With HSE06 on r²SCAN+rVV10 geometries, we obtain for tetragonal (P42/nmc) Hf0.5Zr0.5O2 with Tm on 6.25% of the cation sites and compensating vacancies on 1.56% of the O sites (stress-free, one quasi-random Hf15Zr15Tm2O63 cell) (remark: not checked against measurements; 4f levels left out) a highest occupied state relative to that of the ferroelectric Pca2_1 phase (anion alignment) of -0.10 eV and a ΔE_C relative to the polar Pca21 phase (aligned at the anions) of 0.79 eV.